Computed values

HfScAgSe2S2 (P4_122) / HSE06 / calculated E_g (direct) 1.49 eV / calculated electronic band gap E_g with SOC included 1.40 eV / D_calc 5.58 g/cc / ΔE vs. competing phases 4 meV per atom
Ca2Sr2KN2ClF2 (R3m) / HSE06 / calculated E_g (direct) 2.67 eV / calculated electronic band gap E_g with SOC included 2.59 eV
Cd4ZnTe5 (R3m) / r²SCAN+rVV10 / calculated E_g (direct) 1.15 eV; vs measured: Cd0.8Zn0.2Te (alloy, F-43m): optical gap = 1.57 eV (300 K, transmission cut-on energy, optical transmission)
cesium sodium tantalum telluride (Cs2NaTaTe4) (Fddd) / HSE06 / calculated E_g (direct) 2.18 eV
MgAg2GeS4 (I-4) / HSE06 / calculated E_g (direct) 2.43 eV / calculated electronic band gap E_g with SOC included 2.42 eV
Be4Zn2SeS5 (Cm) / HSE06 / calculated E_g (direct) 4.05 eV
GeSi (P-6m2) / HSE06 / calculated E_g (direct) 0.90 eV / calculated electronic band gap E_g with SOC included 0.58 eV; vs measured: Si0.5Ge0.5 (alloy, amorphous): optical gap = 1.45 eV (film, hydrogenated a-Si,Ge:H, about 50 at.% Ge, glow discharge, Tauc plot)
CaBa3As2F2 (P-1) / HSE06+D3 / calculated E_g (direct) 2.33 eV / calculated electronic band gap E_g with SOC included 2.28 eV / D_calc 4.99 g/cc / ΔE vs. competing phases 30 meV per atom